Computed values

At the r2SCAN meta-GGA level, BaAl2TiO6 (space group P4/mmm) shows a directionally averaged hole effective mass (harmonic mean) of 1.726 m_0.